Calculated properties

According to HSE06 hybrid DFT, Hf3Ti4GeO16 in P2/c has a calculated electronic band gap of 4.66 eV. At the r2SCAN meta-GGA level, Ti6Ni16Si7 G-phase shows a compression modulus of 216 GPa. At the r2SCAN+rVV10 level, B2 LiHg shows a D_calc of 9.88 g/cm³, an E_compound − E_competing phases of -40 meV atom⁻¹, a crystal binding energy relative to isolated atoms of 1.56 eV per atom and a DOS at E_F of 0.28 per eV per atom. According to r2SCAN meta-GGA, CuPdTe2 in P-3m1 has a ρ(300 K) for 8 nm × 8 nm wire from r2SCAN of 31.8 uOhm cm.